First-principles data

ordered MoS0.5Te1.5 in #156 was studied in HSE06, where its calculated widest DOS gap near the Fermi level EF equals 0.620 eV and its calculated E_LUMO − E_HOMO equals 0.620 eV.